According to PBEsol, VAg8 (space group I4/mmm) (on the lattice of VPt8) has a mean density of states in a window of roughly ±0.2 eV centred on E_F of 0.638 states/eV per atom, a spin polarisation in the vicinity of the Fermi level of 42.41 % and a largest local spin magnetic moment μ_spin of 2.389 μ_B.

At the r²SCAN level, the scandium nickel silicide Sc3Ni2Si4 (space group C2/m, #12) shows a mean density of states in a window of roughly ±0.2 eV centred on E_F of 0.427 states/eV per atom.

At the revTPSS level, SbSe2 (space group P-3m1) shows a mean density of states in a window of roughly ±0.2 eV centred on E_F of 0.541 states/eV per atom and a ⟨v_F⟩ of 4.748 10⁵ m/s.

According to optB88-vdW, the titanium lead oxide Ti3PbO (space group Pm-3m, #221) (constrained to the Ti3SnO lattice) has a mean density of states in a window of roughly ±0.2 eV centred on E_F of 1.152 states/eV per atom, a spin polarisation in the vicinity of the Fermi level of -11.33 % and a largest local spin magnetic moment μ_spin of 0.668 μ_B.

At the BEEF-vdW level, the platinum zirconium oxide Pt2Zr2O (space group P4/mmm, #123) shows a mean density of states in a window of roughly ±0.2 eV centred on E_F of 0.745 states/eV per atom, a G_H of 48.36 GPa, a Hill Young's modulus E_H of 132.3 GPa, a single-crystal elastic constant C11 of 271.7 GPa, a single-crystal elastic constant C12 of 133.6 GPa and a single-crystal elastic constant C13 of 108.5 GPa.

According to PBEsol, the zirconium copper telluride Zr6CuTe2 (space group P-62m, #189) has a mean density of states in a window of roughly ±0.2 eV centred on E_F of 0.561 states/eV per atom.

At the OFR2 level, Ir6NiRu intermetallic (space group Cmmm, #65) (+2.4% biaxial strain parallel to (001)) (remark: doubtful: the average over energy may be far from the value at the Fermi level itself, and can even change the other way) shows a mean density of states in a window of roughly ±0.2 eV centred on E_F of 1.171 states/eV per atom.

According to PBEsol, V2FeCo intermetallic (space group P4/mmm, #123) (constrained to the Ti2FeCo lattice) has a mean density of states in a window of roughly ±0.2 eV centred on E_F of 1.306 states/eV per atom, a ⟨v_F⟩ of 2.025 10⁵ m/s, a spin polarisation in the vicinity of the Fermi level of 61.26 %, a largest local spin magnetic moment μ_spin of 1.240 μ_B, a spin-orbit-induced magnetic anisotropy energy (positive for an easy axis) of -0.008 meV atom⁻¹ and a magnetocrystalline anisotropy energy density (positive for an easy axis) of -0.098 MJ/m³.

At the PBEsol level, SnTa4C2As (space group P-6m2, #187) shows a mean density of states in a window of roughly ±0.2 eV centred on E_F of 0.403 states/eV per atom.

At the HSE06 level, CoPdSi4 (space group R-3m) (on the lattice of RuPdSi4) shows a mean density of states in a window of roughly ±0.2 eV centred on E_F of 0.151 states/eV per atom.

At the r²SCAN level, the zirconium titanium nitride Zr4TiN5 (space group C2/m, #12) shows a mean density of states in a window of roughly ±0.2 eV centred on E_F of 0.372 states/eV per atom.

According to r²SCAN, Ir4AuSn5 intermetallic (space group P4/mmm, #123) (remark: doubtful) has a mean density of states in a window of roughly ±0.2 eV centred on E_F of 0.565 states/eV per atom.

According to r²SCAN, the hafnium zirconium titanium nitride Hf2ZrTiN4 (space group Pmmm, #47) has a mean density of states in a window of roughly ±0.2 eV centred on E_F of 0.359 states/eV per atom, a G_H of 170.7 GPa, a Hill Young's modulus E_H of 424.4 GPa, a polycrystalline Poisson's ratio ν (Hill average) of 0.243, a v_L (polycrystal) of 7.023 km s⁻¹ and a v_t (polycrystal) of 4.092 km s⁻¹.

According to HSE06, CaCu intermetallic (space group P63/mmc, #194) (remark: doubtful) has a mean density of states in a window of roughly ±0.2 eV centred on E_F of 0.425 states/eV per atom.

According to rVV10, HfTaSeTe3 (space group Pm) (+2% biaxial strain in the (001) plane) has a mean density of states in a window of roughly ±0.2 eV centred on E_F of 0.521 states/eV per atom, an E_strained − E_unstrained of 6.697 meV atom⁻¹ and a mean in-plane normal stress in the tension-positive convention of 1.776 GPa.

According to r²SCAN, B19 PtTi (space group Pmma, #51) (+1% biaxial strain parallel to (100)) has a mean density of states in a window of roughly ±0.2 eV centred on E_F of 0.902 states/eV per atom, a ⟨v_F⟩ of 3.357 10⁵ m/s, an E_strained − E_unstrained of 2.990 meV atom⁻¹ and a mean in-plane normal stress in the tension-positive convention of 3.263 GPa.

At the LDA level, V3Al (space group P4/mmm) shows a mean density of states in a window of roughly ±0.2 eV centred on E_F of 0.708 states/eV per atom and a ⟨v_F⟩ of 2.904 10⁵ m/s.

According to HSE06, Nb2NiPt (space group Pmm2) (at 2 GPa) has a mean density of states in a window of roughly ±0.2 eV centred on E_F of 0.724 states/eV per atom and a ⟨v_F⟩ of 4.079 10⁵ m/s.

At the HISS level, Nb2V3Mo intermetallic (space group R-3m, #166) (constrained to the Nb2Cr3Mo lattice) shows a mean density of states in a window of roughly ±0.2 eV centred on E_F of 0.307 states/eV per atom.

At the PBEsol level, TaNbRh6 intermetallic (space group P4/mmm, #123) (-3% biaxial strain parallel to (001)) shows a mean density of states in a window of roughly ±0.2 eV centred on E_F of 0.543 states/eV per atom, an E_strained − E_unstrained of 42.95 meV atom⁻¹ and a mean in-plane normal stress in the tension-positive convention of -16.63 GPa.

According to SOGGA, LaNiAl intermetallic (space group C2/m, #12) (+2.25% shear deformation between [010] and [100]) has a mean density of states in a window of roughly ±0.2 eV centred on E_F of 0.519 states/eV per atom.

According to LDA, HfLi4Zn intermetallic (space group F-43m, #216) has a mean density of states in a window of roughly ±0.2 eV centred on E_F of 0.387 states/eV per atom.

At the LDA+SOC level, IrRh7 intermetallic (space group Fm-3m, #225) shows a mean density of states in a window of roughly ±0.2 eV centred on E_F of 1.280 states/eV per atom.

At the rev-vdW-DF2 level, YHfNi2 intermetallic (space group P4/mmm, #123) (constrained to the YHfIr2 lattice) shows a mean density of states in a window of roughly ±0.2 eV centred on E_F of 0.781 states/eV per atom and a ⟨v_F⟩ of 3.753 10⁵ m/s.